First-principles data

When Mn35Sb2O40 (P-1, No. 2) is calculated with r2SCAN+U, the total magnetic moment per atom is 0.19 Bohr magnetons per atom.